InSc3O6 in R3, ε_biax = +1% in the (0001) plane by DFT (PBE) -> relative change in the (0001) interplanar spacing -0.901 %
ordered CdS0.5Se0.5 in P3m1, ε_biax = -2.4% in the (0001) plane by DFT (PBE) -> relative change in the (0001) interplanar spacing 2.051 %